* BiSbSeTe2 (R3m, #160), free-standing 2D crystal, N = 2 layers: r2SCAN+D3(BJ) (remark: doubtful) ionization energy 5.61 eV
* Sn2SiGeO8 (C2): PW91 mean electron mass 0.46 m_e
* HfSi6Ta2 (C222, #21): LAK computed band gap 0.00 eV
* FeSb4Ti (100) surface (I422, #97), 10.0 Å slab: SevenNet-l3i5 (machine-learned potential) surface energy 0.24 J/m2
* Sn4GeS5Se5 (P3m1), Bi substituting for Sn (site 4 of 4), 8.33% Bi: PBE+D3(BJ) computed gap between filled and empty levels 0.000 eV
* Al3As2Sb (Cm, #8), neutral Sb_Al (next to 3 As and 1 Sb), 30-atom simulation cell, with respect to the elemental phases: GGA-PBE defect formation energy 2.05 eV
* hafnium monosilicide (10-10) surface (P6_3/mmc, #194), 9.7 Å slab: WC density of states within about 0.2 eV of the Fermi level 0.318 states/eV per atom
* Hf2NiRu (P4/mmm, #123): GGA-PBEsol energy of formation -0.57 eV/atom
* Ge3PbSSe3 (Pm, #6): GW (G₀W₀@PBE) computed band gap 0.77 eV
* monoclinic lithium carbonate (001) surface, 11.5 Å slab: r²SCAN (remark: doubtful: it includes the strain energy of another functional's geometry) surface energy 0.26 J/m2
* silver bismuth sulfide (11-20) surface (R-3m, #166), 8.0 Å slab: GGA-PBE ionization energy 4.65 eV
* F5Fe4O3 (Amm2, #38), neutral Va_O (site 2 of 3), 24-atom simulation cell, with respect to the elemental phases: DFT-LDA (remark: doubtful: it includes the strain energy of another functional's geometry) defect formation energy 4.34 eV